First-principles data

formula & symmetry & case & functional & remark & result \\
\hline
SnZnSeTe & P6$_3$mc & - & HSE & doubtful & conduction-band effective mass 0.46 m0 \\
Hg$_2$Zn$_2$S$_3$Te & R3m & - & Stillinger-Weber (force field) & - & Hill-averaged shear modulus G$_H$ 23.52 GPa; polycrystalline Young's modulus (Hill) 64.72 GPa; second-order elastic constant C$_{11}$ 130.8 GPa; second-order elastic constant C$_{12}$ 72.54 GPa; second-order elastic constant C$_{13}$ 67.83 GPa; second-order elastic constant C$_{33}$ 110.3 GPa \\
MgHfRh4Zn2 & P4/mmm & P4/mmm order with 33% unlike pairs & r²SCAN & - & unit-cell parameter a 4.378 Å; c 6.057 Å; mass per unit volume 10.66 g cm⁻³; average nearest-neighbour interatomic distance 2.642 Å \\
In$_2$Ga$_2$ZnCuO$_8$ & Pm & -1% strain applied along the [010] axis & GGA-PBEsol & - & volume per atom 11.6 Å3/atom \\